Calculated properties

## LiYS2(100) slab (space group I41/amd, No. 141), 10.8 Å film
WC results
remark: doubtful: it includes the strain energy of another functional's geometry
surface energy: 0.58 J/m²

## chalcopyrite AgAlS2
LDA results
calculated widest gap near the Fermi level: 1.681 eV
calculated gap between filled and empty levels: 1.681 eV
experiment: band gap 3.13 eV (chalcopyrite)

## La5GaTe8 (space group I-4, No. 82), Ca replacing La (site 2 of 2), 1 in 10
r2SCAN results
substitution energy: 1.35 eV

## Ge6SnSe8 (space group R-3, No. 148), atomically thin sheet, 2 layers
HSE06 results
electron affinity: 4.56 eV